First-principles data

Within r2SCAN, OH2BrCl3 in Cm, monoclinic is found to have a net moment of 0.00 μB per atom. In experiments on MnGe (B20, P213), the saturation moment per atom is 0.95 μB (in a saturating field, 5 K, approximate; field-induced technical saturation above about 13 T, helimagnet, magnetization curves). Within r2SCAN, manganese monogermanide (MnGe) in P6_3/mmc, hexagonal is found to have a net moment of 1.53 μB per atom. BaCu3O4 in Cmmm, orthorhombic was studied in r2SCAN+rVV10, where its net moment equals 0.00 μB per atom. AgBI4 in Cc, monoclinic was studied in r2SCAN+rVV10, where its net moment equals 0.00 μB per atom.